DFT results

CHGNet 0.3.0 (machine-learned potential) run on Cr3SnN (space group R-3m, no. 166), -1% equibiaxial strain in (11-20) finished: volume per atom = 12.1 Å^3/atom
PBE run on WS2, sheet finished: valence band maximum below the vacuum level = 5.72 eV
PBEsol run on Li2NdIn (space group Fm-3m, no. 225) (remark: not the ground state) finished: max. atomic spin moment ms = 3.373 μB
LDA run on Pb3SO6 (space group Cmcm, no. 63) (remark: doubtful) finished: hole eff. mass (directional harmonic avg.) = 3.706 m0
r²SCAN run on Sc3Si2N3O4 (space group I-4m2) finished: a-axis lattice constant = 3.496 Å, lattice parameter c = 18.60 Å, theoretical density = 4.341 g/cm³, mean nearest-neighbor separation = 1.914 Å
LDA run on PbSi5 (space group P3m1), -1.2% uniaxial strain along [0001] finished: density of states N(E) averaged over approximately EF ± 0.2 eV = 0.149 states/eV per atom
r²SCAN run on Ba2FeCrF9 (space group P21, no. 4) finished: magnetization M = 0.54 Bohr magnetons per atom
r²SCAN run on HfAg3C (space group Pm-3m) finished: volume per atom = 16.2 Å^3/atom